At the r²SCAN linear response level, Au2CrF7 (#12) shows a magnon bandwidth by linear response of 557 meV.